| Crystal | Symmetry | Functional | Result |
|---|---|---|---|
| EuPdTl2 | Cmcm, No. 63 | r2SCAN | logarithmic volume derivative of the magnetic moment 0.04; B 54.1 GPa |
| YRh2Pt | R-3m | r2SCAN | Bader volume averaged over Y sites 14.6 Å³; Bader volume averaged over Rh sites 17.8 Å³; Bader volume averaged over Pt sites 19.7 Å³ |
| Y2CoIr2 | Immm, No. 71 | r2SCAN | logarithmic volume derivative of the magnetic moment 0.73; B 135 GPa |
| SrLaTe2 | R-3m | r2SCAN+rVV10 | La quadrupolar coupling magnitude 1.81 MHz; La NQR frequency ν_NQR (highest line) 0.389 MHz; V_zz at the Te nucleus 0.33 ×10²¹ V/m²; asymmetry parameter of the electric field gradient at Te 0.00 |